Computed values

BaMgAu2Al2 in #164; LDA; formation energy from the elements: -0.62 eV atom⁻¹
Hg4ZnS5 in #160; TM (remark: doubtful: it includes the strain energy of another functional's geometry); formation energy from the elements: -0.22 eV atom⁻¹